Computed values

* orthorhombic RbCa$_2$InBr$_6$ [Pmn2$_1$]: HSE theoretical least direct gap 4.44 eV